Formula; Space group; Method; Remark; E_mix (ref. AlP and AlAs, both P63mc) [meV/atom]
Al6As5P; P31m; HSE; doubtful: it includes the strain energy of another functional's geometry; 2.053
Al6AsP5; P31m; r²SCAN; doubtful: it includes the strain energy of another functional's geometry; 2.091